orthorhombic CsGdO$_3$Zn (Cmcm, orthorhombic) by HSE06 → calculated energy band gap 4.38 eV
orthorhombic CoSi$_2$Zr (Immm, orthorhombic) by r2SCAN → volume per atom 14.6 Å³/atom
tetragonal AsCa$_4$Si (P4/mmm, tetragonal) by r2SCAN → lightness in the CIE L*a*b* color space 61, CIELAB red-green coordinate a* -2, yellowness (b*) -3, CIELAB chroma 4
monoclinic AuMg$_2$Zn$_6$ (C2/m, monoclinic) by r2SCAN → abs. cross section per particle volume (small sphere in water, 400–700 nm) 9.1 μm²/μm³, abs. cross section per particle volume (small sphere in water, 700–1350 nm) 3.2 μm²/μm³